DD-PBE0 predicts that missing oxygen atom in a low-density amorphous InGaZnO4 network of 5.53 g/cm³ (168-atom sample no. 5) (remark: a learned potential made the glass; not checked against measurements; corrected for the glass's own relaxation) has a long-range migration enthalpy Em from the ground-state site, q = +2 of 1.60 eV.